Simulation summary

| compound | symmetry | functional | result |
|---|---|---|---|
| BaO₃Pd | R3̄m, no. 166 | DFT-r2SCAN | avg. Bader vol. (Ba) 23.2 Å^3; avg. Bader vol. (Pd) 10.7 Å^3; avg. Bader vol. (O) 12.8 Å^3 |
| CuNi | R3̄m, no. 166 | DFT-r2SCAN | avg. Bader vol. (Ni) 10.8 Å^3; avg. Bader vol. (Cu) 11.0 Å^3 |
| BaRh2In3 | Cmcm | DFT-r2SCAN | avg. Bader vol. (Ba) 28.8 Å^3; avg. Bader vol. (Rh) 22.4 Å^3; avg. Bader vol. (In) 22.7 Å^3 |
| CsCdAlF6 | Imma | DFT-r2SCAN | avg. Bader vol. (Cs) 36.7 Å^3; avg. Bader vol. (Cd) 14.3 Å^3; avg. Bader vol. (Al) 3.0 Å^3; avg. Bader vol. (F) 14.7 Å^3 |
| Bi₄HfZr | P2/m, no. 10 | r²SCAN+rVV10 | avg. Bader vol. (Hf) 19.9 Å^3; avg. Bader vol. (Zr) 18.8 Å^3; avg. Bader vol. (Bi) 33.2 Å^3 |
| Cu₂GeNi | I4/mmm, no. 139 | DFT-r2SCAN | avg. Bader vol. (Cu) 11.1 Å^3; avg. Bader vol. (Ni) 11.4 Å^3; avg. Bader vol. (Ge) 13.8 Å^3 |
| AuBi₂Mg₆ | P6̄2m, no. 189 | DFT-r2SCAN | avg. Bader vol. (Mg) 7.9 Å^3; avg. Bader vol. (Au) 54.6 Å^3; avg. Bader vol. (Bi) 54.1 Å^3 |
| CaGaPd | Pnma, no. 62 | DFT-r2SCAN | avg. Bader vol. (Ca) 13.8 Å^3; avg. Bader vol. (Pd) 26.4 Å^3; avg. Bader vol. (Ga) 20.0 Å^3 |
| Ir₃Sr₃Zn | Cmcm, no. 63 | DFT-r2SCAN | avg. Bader vol. (Sr) 19.7 Å^3; avg. Bader vol. (Ir) 30.0 Å^3; avg. Bader vol. (Zn) 19.2 Å^3 |
| AlPdV₆ | Pm3̄, no. 200 | DFT-r2SCAN | avg. Bader vol. (V) 12.6 Å^3; avg. Bader vol. (Pd) 20.3 Å^3; avg. Bader vol. (Al) 14.8 Å^3 |
| TeSe2O6 | P21/c | DFT-r2SCAN | avg. Bader vol. (Te) 14.0 Å^3; avg. Bader vol. (Se) 17.1 Å^3; avg. Bader vol. (O) 16.6 Å^3 |
| B₆Ba₇BiO₁₈ | R3̄, no. 148 | DFT-r2SCAN | avg. Bader vol. (Ba) 24.3 Å^3; avg. Bader vol. (Bi) 16.2 Å^3; avg. Bader vol. (B) 1.7 Å^3; avg. Bader vol. (O) 16.3 Å^3 |
| NNb₃Pt₂ | P4₁32, no. 213 | DFT-r2SCAN | avg. Bader vol. (Nb) 12.8 Å^3; avg. Bader vol. (Pt) 19.2 Å^3; avg. Bader vol. (N) 10.0 Å^3 |
| YZn₃Zr | Cmcm, no. 63 | DFT-r2SCAN | avg. Bader vol. (Y) 16.1 Å^3; avg. Bader vol. (Zr) 18.2 Å^3; avg. Bader vol. (Zn) 21.0 Å^3 |
| Au₂Ni₃Zn₄ | C2/m, no. 12 | DFT-r2SCAN | avg. Bader vol. (Ni) 12.1 Å^3; avg. Bader vol. (Au) 18.8 Å^3; avg. Bader vol. (Zn) 11.2 Å^3 |
| C30H28N2S16 | P-1 | r²SCAN+rVV10 | avg. Bader vol. (C) 10.1 Å^3; avg. Bader vol. (H) 6.6 Å^3; avg. Bader vol. (N) 16.6 Å^3; avg. Bader vol. (S) 24.7 Å^3 |
| YAuTe2 | Cc | r²SCAN+rVV10 | avg. Bader vol. (Y) 16.0 Å^3; avg. Bader vol. (Au) 27.9 Å^3; avg. Bader vol. (Te) 38.4 Å^3 |
| HfI₆V | P3̄1m, no. 162 | r²SCAN+U+rVV10 | avg. Bader vol. (Hf) 13.9 Å^3; avg. Bader vol. (V) 12.8 Å^3; avg. Bader vol. (I) 45.6 Å^3 |
| AlTiZr | P6₃/mmc, no. 194 | DFT-r2SCAN | avg. Bader vol. (Zr) 17.9 Å^3; avg. Bader vol. (Ti) 14.5 Å^3; avg. Bader vol. (Al) 23.2 Å^3 |
| Sr4InAl3 | Pmm2 | DFT-r2SCAN | avg. Bader vol. (Sr) 24.3 Å^3; avg. Bader vol. (In) 49.9 Å^3; avg. Bader vol. (Al) 43.1 Å^3 |
| Bi₃CoZr₅ | P6₃/mcm, no. 193 | DFT-r2SCAN | avg. Bader vol. (Zr) 17.0 Å^3; avg. Bader vol. (Co) 19.2 Å^3; avg. Bader vol. (Bi) 31.1 Å^3 |
| CaPdCuAs2 | I-4m2 | DFT-r2SCAN | avg. Bader vol. (Ca) 13.8 Å^3; avg. Bader vol. (Pd) 19.5 Å^3; avg. Bader vol. (Cu) 13.9 Å^3; avg. Bader vol. (As) 22.0 Å^3 |
| Ca₃Ge₄Ni₂ | C2/m, no. 12 | DFT-r2SCAN | avg. Bader vol. (Ca) 14.3 Å^3; avg. Bader vol. (Ni) 20.1 Å^3; avg. Bader vol. (Ge) 26.0 Å^3 |
| CuPt-ordered AsGa₂P | - | DFT-r2SCAN | avg. Bader vol. (Ga) 15.7 Å^3; avg. Bader vol. (As) 27.9 Å^3; avg. Bader vol. (P) 26.6 Å^3 |